Calculated properties

interstitial H in amorphous In-Ga-Zn oxide (In:Ga:Zn = 4:1:1), 174-atom sample no. 7 by r2SCAN + transition-state theory (remark: a learned potential made the glass; not checked against measurements) → ratio of the proton's diffusivity to the deuteron's (at 100 °C) 2.2, ratio of the proton's diffusivity to the deuteron's (at 200 °C) 1.8, ratio of the proton's diffusivity to the deuteron's (at 300 °C) 1.6, ratio of the proton's diffusivity to the deuteron's (at 400 °C) 1.5
Ti38B25N37 (amorphous), without spin, neighbours within 0.45 Å of the summed covalent radii by r²SCAN (remark: a learned potential made the glass) → mean B-B distance 1.76 Å, mean B-N distance 1.48 Å, mean B-Ti distance 2.45 Å, mean N-Ti distance 2.12 Å, mean Ti-Ti distance 3.10 Å
amorphous Ga-Zn oxide (Ga:Zn = 5:1), Ga atom (bonded to 5 O and 1 H; to 5 O without the defect; 1.97 Å from the defect) at interstitial H (charge -1; as H on metal; nearest metals Ga at 1.7 Å, Ga at 2.0 Å, Ga at 2.5 Å, Zn at 2.9 Å and Ga at 3.1 Å) by r²SCAN (remark: such values missed their lab check; a learned potential made the glass; usually not the lowest form at this charge) → quadrupole coupling C_Q of ⁷¹Ga 12.8 MHz, field-gradient asymmetry η 0.39
copper (#225), (100) cleavage with Sb replacing Cu atoms at the fracture plane, 3.92 Sb per nm² or 1 per 4 primitive cells of the plane, neutral cell, cut between atomic planes 1.79 Å apart by r2SCAN+rVV10 on r2SCAN geometries (remark: not checked against measurements) → change in the rigid work of separation per Sb atom (from the pure crystal's) -1.48 eV, peak traction (in rigid separation, estimated at r2SCAN's peak opening) 19.6 GPa, relative change in the peak traction (from the pure crystal's, estimated at r2SCAN's peak opening) -22.4 %
gas-phase reaction SiH2F2 → SiHF2 + H by a collision-limit estimate on ωB97M(2)//PBE0-D3(BJ) with Lindemann falloff (remark: not checked against measurements) → log10 of an upper bound on the rate constant in s⁻¹ (300 °C, in 100 Pa of N2) -22.1
gas-phase DI process e⁻ + Ru(NH2)2 → 2e⁻ + Ru(NH2)⁺ + NH2 by CCSD(T)//ωB97X-D3(BJ) (remark: not checked against measurements; a ground state's spin is unsure) → thermochemical threshold energy at 0 K 10.50 eV
low-cristobalite SiO2(101) with 4.9 single silanol groups per square nanometre, reaction O-Hf(OMe)3* + H → O-Hf(OMe)2* + MeOH (ligand's removal by a hydrogen atom; following O-H* + Hf(OMe)4 → O-Hf(OMe)3* + MeOH; the grafted Hf is bonded to one O and one OH of the surface), 1.63 nm² cell by transition-state theory on r2SCAN+rVV10 (remark: not checked against measurements; the products lie above the transition state) → log10 of the rate of crossing the barrier in s⁻¹ (from the gas at 1 Torr, per free site, 100 °C) 0.0, log10 of the rate of crossing the barrier in s⁻¹ (from the gas at 1 Torr, per free site, 200 °C) 1.0, log10 of the rate of crossing the barrier in s⁻¹ (from the gas at 1 Torr, per free site, 300 °C) 1.7, log10 of the rate of crossing the barrier in s⁻¹ (from the gas at 1 Torr, per free site, 400 °C) 2.1
tetragonal lead titanate, titanium-site cobalt by DD-RSH-CAM (remark: a charge may not be stable; this method missed its lab check on levels) → emission width at 300 K (electron capture at charge -1) 0.81 eV
Cu2O(100) with 5.6 bridging OH per nm² (a model of copper's native oxide), reaction O-H* + RuCpEt(CO)2 → O-RuEt(CO)2* + CpH (RuCpEt(CO)2 = dicarbonyl(cyclopentadienyl)(ethyl)ruthenium), 1.43 nm² cell, gas at 10 Pa by transition-state theory on HSE06-D3(BJ)//r2SCAN+rVV10 (remark: r2SCAN+rVV10 missed its lab check on sticking probabilities; a higher saddle may lie on the way) → Arrhenius activation energy of the reaction from the adsorbed state (250 °C) 1.57 eV, log10 of the rate constant of the reaction from the adsorbed state in s⁻¹ (250 °C) -3.2, log10 of the reverse rate constant in s⁻¹ (250 °C) 11.5, log10 of the reaction probability per collision (250 °C) -13.1
hydroxylated α-Al2O3(0001), with 15.3 bridging OH per nm², C atom (in C4H10AlO; bonded to 3 H and Al) of the adsorbed product of the step O-H* + AlMe2(OiPr) → O-AlMe(OiPr)* + CH4, coverage 0.73 per nm² by r2SCAN ΔSCF on r2SCAN+rVV10 geometries (remark: not checked against measurements; the product may have lower forms) → core-level C 1s binding-energy shift (relative to C bonded to 3 H and Al in gaseous AlMe2(OiPr)) -2.09 eV, initial-state part of the C 1s shift (relative to C bonded to 3 H and Al in gaseous AlMe2(OiPr)) -1.23 eV, final-state (screening) part of the C 1s shift (relative to C bonded to 3 H and Al in gaseous AlMe2(OiPr)) -0.86 eV
TiAl3 (I4/mmm), In on Ti's site, rich limits set by the pure elements or spontaneous vacancies, ignoring other compounds by RPBE on r2SCAN geometries (remark: not checked against measurements) → solution energy (Ti-rich, In from bulk In) 3.01 eV, solution energy (Al-rich, In from bulk In) 1.46 eV
bare amorphous InGaZnO4, C atom (bonded to 2 H and C, and to O of the surface) of intact adsorbed C2H4, coverage 0.86 per nm² by r2SCAN ΔSCF on r2SCAN+rVV10 geometries (remark: not checked against measurements; one small patch, and a learned potential made the glass; a bond of the surface opens) → core-level C 1s binding-energy shift (relative to C bonded to 2 H and C in gaseous C2H4) 0.76 eV, initial-state part of the C 1s shift (relative to C bonded to 2 H and C in gaseous C2H4) 2.00 eV, final-state (screening) part of the C 1s shift (relative to C bonded to 2 H and C in gaseous C2H4) -1.24 eV